Zr5Cu3 (P4/mmm) (+0.5% biaxial strain in the (001) plane) was studied in DFT (r2SCAN), where its calculated band gap equals 0.0 eV. KLaO₂ (P6₃/mmc) was studied in DD-r2SCANH, where its calculated band gap equals 6.4 eV. Within hybrid DFT (HSE06), BaMn₂F₆ (P-31m) (spins 120° spiral) is found to have a calculated band gap of 4.8 eV. anatase TiO₂ (I4₁/amd) was studied in rMS-RPBEl, where its calculated band gap equals 2.4 eV. Experimentally, TiO2 (I41/amd) has a band gap of 3.2 eV (anatase).